DFT results

Crystal & Space group & System & Method & Remark & Result \\
\hline
θ-Al2O3 & C2/m & vacancy of O next to a vacancy of O & r²SCAN & v_O–v_O(+4) is lower with its parts further apart; v_O–v_O(+4) may not be converged; v_O–v_O(+3) is lower with its parts further apart & metastable (+4/+3) transition level above the valence band 1.91 eV \\
quartz-type germanium(IV) oxide & - & (H_i + F_O) complex & r²SCAN & - & metastable (+2/+1) double donor level above the valence band 2.87 eV; metastable (+1/0) donor level above the valence band 2.15 eV \\
rhombohedral LaAlO3 & R-3c & F on O's site next to a vacancy of Al & HSE & the host may rearrange around F_O–v_Al(0); a level of F_O–v_Al may be missing & metastable (0/-1) acceptor level above the valence band 1.18 eV; metastable (0/-1) acceptor level below the conduction band 4.28 eV \\
beta-gallium sesquioxide & C2/m & (V_O + Zr_Ga) complex & r²SCAN & Zr_Ga–v_O(+3) is lower with its parts further apart; Zr_Ga–v_O(+2) is lower with its parts further apart & metastable (+3/+2) triple donor level above the valence band 2.12 eV \\
monoclinic ZrO2 & P21/c & interstitial H next to interstitial O & HSE & - & metastable (0/-1) acceptor level above the valence band 1.58 eV; metastable (0/-1) acceptor level below the conduction band 3.71 eV; metastable (-2/-3) triple acceptor level above the valence band 3.05 eV; metastable (-2/-3) triple acceptor level below the conduction band 2.24 eV \\
monoclinic HfO2 & P21/c & Ba on Hf's site next to C on O's site & r²SCAN & Ba_Hf–C_O(-2) is lower with its parts further apart & metastable (-2/-3) triple acceptor level above the valence band 4.02 eV \\